TaNbCo₄ (P6₃mc, #186), magnetic moments reversed on every other (112̄0) plane
functional: WC
remark: doubtful: it includes the strain energy of another functional's geometry
energy relative to the ferromagnetic start: 0.29 meV per Co atom